NbVS₅ [P2₁/m], isolated sheet, 2 layers; rVV10; cleaving energy: 0.50 J/m2
Ge₂PtS₂Te₂ [C2/m], isolated sheet, 1 layer; rVV10; cleaving energy: 0.45 J/m2
Mg2NiBr6 [C2/m], sheet, 1 layer; HSE06+D3; cleaving energy: 0.15 J/m2
CaThBr6 [Pmma], sheet, 2 layers; rVV10 (remark: doubtful: a label or description may not fit the structure that was computed); cleaving energy: 0.30 J/m2